Simulation summary

Compound & Space group & Method & E_f [eV per atom] & expt. \\
\hline
3C-SiC & - & RPA@r²SCAN & -0.3 & formation enthalpy = -65 kJ/mol (β, 298.15 K) \\
Mg4Zn4S7Se & P3m1 & hybrid DFT (HSE06) & -1.2 & - \\